DFT results

In4Se3S (R3m), Sn substituting for In (site 1 of 4), 1 in 16 by rVV10 (remark: doubtful: the moment doesn't fit the electron count, so bands are partly filled on this k-mesh) => calculated ε(lowest unoccupied) − ε(highest occupied) 0.000 eV